Simulation summary

compound, symmetry, theory, remark, formation energy referenced to the R-3 phases of KClF6 and RbClF6 [meV atom⁻¹]
rhombohedral ordered Rb0.5K0.5ClF6, No. 148, mBEEF, doubtful: it includes the strain energy of another functional's geometry, 1.062